DFT results

At the PBEsol level, LaZnRhGe2 [I-4m2] shows a DOS within ~0.4 eV of EF of 0.535 states/eV per atom.

According to PBEsol, a neutral F vacancy in WPO4F [C2/c] (28-atom cell) has a DOS within ~0.4 eV of EF of 0.480 states/eV per atom.

According to HSE06, a neutral Ga antisite on the Zn site (4-fold site) in Sr₂Pt₄Zn₃Ga [P-4m2] (30-atom cell) has a DOS within ~0.4 eV of EF of 0.286 states/eV per atom.

According to r2SCAN, AgAuTe [C2/m] (remark: doubtful: it relaxed to a cell whose proportions differ from the given one's by over 8%) has a DOS within ~0.4 eV of EF of 0.132 states/eV per atom.

At the PBEsol level, Ge3Si3C2 [Pm] shows a DOS within ~0.4 eV of EF of 0.200 states/eV per atom.

At the r2SCAN level, the neutral Zr vacancy (site 2 of 2) in a sheet of Zr₃TaSe₈ (36-atom cell) shows a DOS within ~0.4 eV of EF of 0.303 states/eV per atom.

According to AM05, Ga-site Si in Ni₃Ga₂Al [P-3m1] (1 in 12) has a DOS within ~0.4 eV of EF of 0.420 states/eV per atom.

According to PBEsol, the neutral B vacancy in Pd₆B [C2/c] (42-atom cell) has a DOS within ~0.4 eV of EF of 1.133 states/eV per atom.

At the HSE06 level, RuPdAs [F-43m] shows a DOS within ~0.4 eV of EF of 0.352 states/eV per atom.

According to r²SCAN+SOC, the neutral Ti vacancy (site 5 of 5) in Ti₅NbCN₅ [P3m1] (48-atom cell) has a DOS within ~0.4 eV of EF of 0.341 states/eV per atom.

At the PBEsol level, Ti-site Li in TiCr₂ [Fd-3m] (1 in 8) shows a DOS within ~0.4 eV of EF of 0.888 states/eV per atom.

At the r²SCAN+rVV10 level, ZnCrNiO₄ [Imma] shows a DOS within ~0.4 eV of EF of 0.349 states/eV per atom, a spin polarization near EF of 99.79 % and a highest spin magnetic moment among all atomic sites of 2.318 μB.

At the optPBE-vdW level, Cr substituting for W (site 1 of 2) in TiW4Si10 [I4/mmm] (25% Cr) shows a DOS within ~0.4 eV of EF of 0.219 states/eV per atom.

At the WC level, CaMg₅Ga₂ [Immm] shows a DOS within ~0.4 eV of EF of 0.388 states/eV per atom.

At the r²SCAN-L level, B2 nickel monoaluminide shows a DOS within ~0.4 eV of EF of 0.458 states/eV per atom.

At the HSE06 level, ZrPd₂ [I4/mmm] shows a DOS within ~0.4 eV of EF of 0.437 states/eV per atom.